Simulation summary

Task: estimate the HSE06 result for Gd1 I6 Na3 (C2).
Answer: theoretical band-gap energy 4.00 eV

Q: What does r2SCAN+rVV10 give for TlInCl3 (P-3)?
A: The mean net atomic charge of Tl from Bader analysis is 0.78 e, the mean net atomic charge of In from Bader analysis is 1.21 e and the mean net atomic charge of Cl from Bader analysis is -0.66 e.

Q: What does r2SCAN give for C1 La2 Mg1 Sb1 (P4/mmm)?
A: The bare conduction-electron plasma energy Ep is 3.48 eV, the minimum unscreened plasma energy over polarizations is 3.11 eV, the lowest plasmon frequency is 10.90 eV, the percentage of solar radiation absorbed by an opaque slab is 59 %, the luminous transmittance of a 10 nm thick film is 40 % and the hyperbolic bandwidth is 0.00 eV.

Q: What does r2SCAN give for Al3 Ca2 Ir2 Zn1 (Cm)?
A: The free-carrier plasma frequency is 4.27 eV, the Fermi velocity vF (rms) is 5.46 ×10⁵ m/s, the interconnect figure of merit ρλ is 16.1 ×10⁻¹⁶ Ω m², the minimum plasma energy ħω_p is 1.74 eV, the Drude plasma energy (maximum over directions) is 5.25 eV and the ρ0λ along the best axis is 10.5 ×10⁻¹⁶ Ω m².

Task: estimate the r2SCAN result for Ag2InAsS4 (P1).
Answer: n(Ag 4d) per atom summed over filled states 9.9, centroid of the occupied Ag 4d PDOS (E_VBM = 0) -3.36 eV, n(In 5s) per atom summed over filled states 1.0, centroid of the occupied In 5s PDOS (E_VBM = 0) -6.63 eV, n(In 5p) per atom summed over filled states 1.5 and n(As 4s) per atom summed over filled states 1.8

Task: estimate the r2SCAN result for As1 At1 Mn1 O2 (P2₁/m).
Answer: n(Mn 3d) per atom summed over filled states 5.2, centroid of the occupied Mn 3d PDOS (E_VBM = 0) -3.14 eV, n(As 4s) per atom summed over filled states 1.5, centroid of the occupied As 4s PDOS (E_VBM = 0) -8.89 eV, n(As 4p) per atom summed over filled states 1.7 and centroid of the occupied As 4p PDOS (E_VBM = 0) -5.49 eV

Q: What does r2SCAN give for Au3 F12 La1 (R-3c)?
A: The shear modulus G is 10.4 GPa, the elastic modulus is 28.3 GPa, the transverse contraction ratio is 0.36, the theoretical density is 5.98 g/cm³, the hydrostatic bulk modulus is 29.8 GPa and the universal elastic anisotropy index is 2.5.

Task: estimate the r2SCAN result for Co1 Pd2 Pt8 (C2/m).
Answer: magnetization 0.34 T and spin polarization of the density of states at the Fermi level -12 %

Task: estimate the r2SCAN+U result for 2H-silver nickel oxide (P6₃/mmc).
Answer: absorption cross section per particle volume (C_abs/V) for a small sphere immersed in water, 400 to 700 nm 13 μm²/μm³ and absorption cross section per particle volume (C_abs/V) for a small sphere immersed in water, 700 to 1350 nm 17 μm²/μm³

Q: What does r2SCAN give for Na3HfV2S6 (C2/m)?
A: The magnetic moment is 0.00 μB/atom.

Task: estimate the r2SCAN+rVV10 result for Eu(NO3)3 (P21/c).
Answer: V/N 12.8 Å³ per atom

Q: What does r2SCAN shifted to the HSE06 gap give for Ba2Cu3ScO6 (P4/mmm)?
A: The theoretical optical absorption onset relative to Eg is 0.94 eV, the optical absorption edge at 10 μm⁻¹ (direct transitions only) is 3.74 eV, the direct contribution to the absorption coefficient at 589 nm is 0.00 per μm and the limiting efficiency of a 0.5-micrometre-thick solar cell based on the direct absorption spectrum is 1.4 %.

Q: What does r2SCAN give for Ti3V (Cmcm)?
A: The ρλ product along the least favorable axis is 19.5 ×10⁻¹⁶ Ω m².

Q: What does r2SCAN give for Sc8IrIn3 (P63mc)?
A: The mean Bader atomic volume of scandium is 13.6 Å^3, the mean Bader atomic volume of iridium is 40.2 Å^3 and the mean Bader atomic volume of indium is 40.2 Å^3.

Task: estimate the r2SCAN result for La2Rh4ZnP3 (P-4m2).
Answer: wavelength of the dip in R(λ) 460 nm and reflectance at the dip 44 %

Task: estimate the r2SCAN result for S8 Tl1 V5 (Cm).
Answer: conduction-band density-of-states effective mass 4.9 m0, effective density of states for electrons at T = 300 K 2.7e+20 per cm³, energy distance to the next-lowest conduction band with the same spin orientation 0.03 eV, energy separation to the opposite-spin conduction band minimum 0.14 eV, hole effective mass mp* 1.5 m0 and hole DOS effective mass 1.3 m0